Simulation summary

We ran DD-RSH-CAM on a vanadium atom occupying an Y lattice site in Y2BaSi2O7F2 (P-1) and found that its transition level above valence band (+2/+1) is 0.74 eV.